Calculated properties

1. Ba6 Ni5 O15 [R32, No. 155], Ag substituting for Ni (site 2 of 3), sublattice concentration 1/5: PBEsol (remark: doubtful: the moment doesn't fit the electron count, so bands are partly filled on this k-mesh) total magnetic moment per cell 4.708 μ_B, largest single-site spin moment (m_max) 1.686 μ_B
2. Cr1 S3 Sc1 [R-3, No. 148], neutral Sc on the Cr site, supercell of 30 atoms: PBEsol+SOC total magnetic moment per cell 15 μ_B, largest single-site spin moment (m_max) 2.821 μ_B, maximum absolute local orbital moment 0.024 μ_B
3. C7 Si5 Ti2 [R3m, No. 160], N substituting for C (site 6 of 7), x_N = 14.3%: LDA (remark: doubtful) total magnetic moment per cell 0.136 μ_B, largest single-site spin moment (m_max) 0.128 μ_B
4. tantalum tetratelluride (TaTe4) [C2/c, No. 15], Er substituting for Ta, sublattice concentration 1/6: PBEsol (remark: doubtful) total magnetic moment per cell 2.775 μ_B, largest single-site spin moment (m_max) 2.641 μ_B
5. Bi2 O9 Si3 [P6_3/m, No. 176], Ti substituting for Bi, sublattice concentration 1/4: LDA total magnetic moment per cell 1 μ_B, largest single-site spin moment (m_max) 0.712 μ_B
6. Rb2ZrCl4Br2 [C2/m], Y substituting for Zr, 1 in 4: AM05 (remark: doubtful: the moment doesn't fit the electron count, so bands are partly filled on this k-mesh) total magnetic moment per cell 0.795 μ_B, largest single-site spin moment (m_max) 0.126 μ_B
7. alpha-FeSO4 [Cmcm], neutral Fe vacancy, 36-atom cell: N12 total magnetic moment per cell 22 μ_B, largest single-site spin moment (m_max) 3.792 μ_B
8. Au2 K3 Rb1 Sb2 [Pm, No. 6], neutral Sb vacancy defect (10-fold site), supercell of 32 atoms: r2SCAN (remark: doubtful: the moment doesn't fit the electron count, so bands are partly filled on this k-mesh) total magnetic moment per cell 0.750 μ_B, largest single-site spin moment (m_max) 0.029 μ_B